## HfSiO4 in I41/amd, Ti on Hf's site next to Y on Hf's site, charge 0, spin 1/2, about C1 symmetry, nucleus: Y with 8 O at 2.20 to 2.43 Å, part of the defect, 2.33 Å from the atom with the most spin
r2SCAN on HSE06 geometries results
remark: the isotropic part lacks core polarization
⁸⁹Y isotropic hyperfine coupling constant: 1.65 MHz
Y-89 axial HFCC b (A∥ = a_iso + 2b): -0.54 MHz

## O vacancy with added 2 H near the interface of SiO2 on the polar faces of 4H-SiC, 3.1 Å into the amorphous SiO2 from interface 1, the Si face, (0001), of 4H-SiC against SiO2
DFT-r2SCAN results
remark: one site in one model; shallow levels aren't counted; its depth differs with its charge
equilibrium charge state for E_F = E_VBM of 4H-SiC: 2 e
lowest-formation-energy charge state at the 4H-SiC conduction band minimum: 0.00 e

## Hf0.5Zr0.5O2 on Si(001) with an interfacial SiO2 layer, Si atom (bonded to 4 O at 1.59 to 1.77 Å; 2.9 Å from the defect's centre; 1.5 Å into the amorphous SiO2 from the Si/SiO2 interface at the channel's lower face) at an O vacancy (charge +2; 2.3 Å into the amorphous SiO2 from the SiO2/Hf0.5Zr0.5O2 interface nearest the channel's lower face) in a stack
PBEsol ΔSCF on HSE06 geometries results
remark: atoms' shifts narrowly missed their lab check; one small model of the interface; includes a wider rearrangement of the stack; atoms move off their sites; the frozen core made Si's shifts 12% too large in test molecules; includes this model's interface dipole
Si 2p core-level shift relative to the mean binding energy inside defect-free Si: 4.01 eV
ΔE_init(Si 2p) relative to the mean binding energy inside the defect-free Si: 2.31 eV
final-state shift ΔE_FS(Si 2p) from the mean line inside defect-free Si: 1.70 eV

## vacant O site near the boundary between Al2O3 and In0.5Ga0.5As(110), 4.2 Å into the amorphous Al2O3 from interface 2, the lower (110) face of In0.5Ga0.5As against Al2O3, at a site bonded to 3 Al
DFT-HSE06 results
remark: one site in one model; a metastable level; this method missed its lab check; includes rebonding
configuration coordinate displacement ΔQ for the +1/0 transition: 20.4 amu^½ Å

## ruthenium monosilicide in Pm-3m, no. 221, Na in solid solution, rich limits set by the pure elements or spontaneous vacancies, ignoring other compounds
RPBE on r2SCAN geometries results
remark: the same calculation in r2SCAN missed its lab check; this route is in doubt
Q (V_Ru mechanism, equilibrium, Ru-rich, from the most stable site): 6.45 eV
equilibrium activation energy Q for diffusion via Ru vacancies in the Si-rich limit, measured from its lowest-energy site: 5.04 eV

## gaseous Cu(acac)(PH3), name: (acetylacetonato)(phosphine)copper
binary-encounter-Bethe (BEB) theory on G0W0 levels//ωB97X-D3(BJ) results
remark: not checked against measurements
rate coefficient for ionization by electron impact (Maxwell–Boltzmann distribution, k_BT_e = 2 eV): 9.1e-16 m³/s
rate coefficient for ionization by electron impact (Maxwell–Boltzmann distribution, k_BT_e = 3 eV): 5.9e-15 m³/s
rate coefficient for ionization by electron impact (Maxwell–Boltzmann distribution, k_BT_e = 5 eV): 3.4e-14 m³/s
rate coefficient for ionization by electron impact (Maxwell–Boltzmann distribution, k_BT_e = 10 eV): 1.7e-13 m³/s

## HCOO on Rh(111) + 2.5 Me-amd/nm² precoverage, 1.57 nm² cell, Me-amd: N,N'-dimethylacetamidinate
RPBE//rev-vdW-DF2 results
remark: the same calculation in rev-vdW-DF2 missed its lab check on clean surfaces
E_form (ref. H2O(g), CH4(g), H2(g)): 2.24 eV

## symmetric Σ9 (221)[1-10] tilt boundary with P-for-Ru substitution in RuAl (CsCl prototype), 3.75 solute atoms per nm²
LAK + Landauer transport results
remark: the same calculation in r2SCAN missed its lab check on pure metals' clean boundaries; the solute changed the boundary's structure; may not be converged
excess specific resistance relative to the clean boundary: 0.595 fΩ m²
Sharvin-corrected specific resistance: 1.50 fΩ m²
mean electron reflectance: 67.3 %
conductance per area from the Landauer formula: 0.4499 ×10¹⁵ S/m²

## reaction Co(tmeda)Cl2* → CoCl2* + tmeda* on Si-terminated CoSi2(111) precovered with 5.4 CH3 per nm², 1.49 nm² cell, tmeda: tetramethylethylenediamine
harmonic transition-state theory on optB88-vdW//rev-vdW-DF2 results
remark: the same calculation in rev-vdW-DF2 missed its lab check on clean surfaces' barriers; the surface itself rearranges; any barrier to entering the layer is left out; DFT didn't follow the whole path; may be too fast, as any rise to the separated fragments isn't counted
base-10 logarithm of the reaction probability per incident gas molecule at 300 °C, if not blocked by the layer: 0.0

## reaction Mo(N(CH3)2)4* + H* → Mo(N(CH3)2)3* + HN(CH3)2* on Si-terminated Mo5Si3(110)
rev-vdW-DF2 results
remark: a lower path, on which other bonds change too, may exist; a much lower path may exist
transition-state Mo–N bond length for the bond being broken: 2.30 Å
transition-state N–H distance for the bond being formed: 1.62 Å
absolute value of the transition-state imaginary frequency, frozen slab: 805 cm^-1
q_Bader(ads) at the TS: -0.57 e
E_ZPE(TS) − E_ZPE(IS): -0.04 eV

## amorphous In-Ga-Zn oxide (In:Ga:Zn = 1:3:6), O atom (of those within 4 Å) whose 1s level changes most at an O vacancy holding one H (charge +1)
HSE06 ΔSCF on r2SCAN geometries results
remark: not checked against measurements; a learned potential made the glass; some sites include a lasting rearrangement of the glass
1σ scatter in ΔE_B(O 1s) over 24 sites: 0.42 eV

## ferroelectric orthorhombic hafnium dioxide, Ta_Hf–Y_Hf complex, charge -1, spin 1/2, about C1 symmetry, nucleus: Ta with 7 O at 1.95 to 2.29 Å, part of the defect and with the most spin
PBEsol on HSE06 geometries results
remark: the electron may be partly the host's own
local spin population from Voronoi analysis: 0.603 electrons

## In2O3 with an amorphous structure, O atom (bonded to 4 In; 3.30 Å from the defect) at interstitial H (charge -1; as H on metal; nearest metals In at 1.9 Å, In at 2.0 Å, In at 2.8 Å, In at 3.3 Å and In at 3.6 Å)
DFT-r2SCAN results
remark: not checked against measurements; a learned potential made the glass; usually not the lowest form at this charge; without the cell's charged background, about 0.2 eV higher per unit of positive charge; with the core hole its sign may differ
initial-state oxygen 1s core-electron binding energy minus its mean value in the film without defects: -0.48 eV
initial-state O 1s core-level binding energy shift relative to the same atom in the defect-free structure: 0.03 eV

## short-circuited CoSi2/o-Hf0.5Zr0.5O2/CoSi2 heterostructure (polar Pca2_1 phase, Si-terminated electrodes, all layers (001)-oriented), 8 cation planes thick, ordered alloy, fluorite-type CoSi2 strained to fit the film, abrupt single-domain model, polarization counted from cubic fluorite, with 1/2 O removed for each outermost cation at its top interface
r2SCAN+rVV10 results
remark: not checked against measurements; the electrode is strained by up to 5.1%
shift in the average of the top and bottom electron barriers on switching the polarization from down to up: -0.28 eV
energy asymmetry between the polar states, E(P_up) − E(P_down): 0.17 J m⁻²
V_TE at which both polarities are equally favorable in energy (first-order estimate): -0.16 V

## Sn-alloyed RP Sr5Ti4O13 (2 Ti → Sn per 2 f.u.), lowest arrangement found, stress-free, space group Aea2
DD-PBE0 on r2SCAN+rVV10 geometries results
remark: not checked against measurements; its symmetry isn't settled
calculated E_gap: 3.57 eV

## initially bare W(110), then modified (added Cl: 3.5 per nm²), recoil ejection of WCl from the surface, kick along the outward normal to the group WCl as a whole with ligands that it shared with its neighbours, which has 10 W-W and 2 Cl-W bonds to the surface and whose W lies 1.91 Å below the highest atom, 0.85 nm² cell at 0 K, one trajectory after a recoil of 12.74 eV
r2SCAN molecular dynamics results
largest force drawing WCl back toward the surface: 4.76 eV/Å
WCl height relative to its initial position at maximum force: 1.74 Å
ejection angle from the surface normal as the WCl clears the surface: 10 °
parallel kinetic energy E_∥ of WCl on clearing the surface: 0.02 eV
rotational and vibrational kinetic energy of WCl on leaving the surface: 0.81 eV
slab kinetic energy at the moment of WCl escape: 0.67 eV